Computed values

| Compound | Space group | Theory | Result |
|---|---|---|---|
| cubic LiS | No. 216 | BEEF-vdW | computed bandgap 0.00 eV |
| monoclinic LiZnFeO3 | No. 5 | r2SCAN meta-GGA | average volume per atom 9.2 Å3/atom |